According to r2SCAN+rVV10, polar orthorhombic (Pca21) ZrO2 with Mg on 6.25% of the cation sites and Mo on 6.25% of the cation sites (stress-free, one quasi-random Zr28Mg2Mo2O64 cell, uniform polarization reversal with the polar and spacer layers swapping roles) (remark: not checked against measurements) has an energy difference between the reversed and initial states at fixed dopant positions of 4.9 meV per formula unit and a P$_s$ along c (ΔP/2) of 52.2 μC/cm².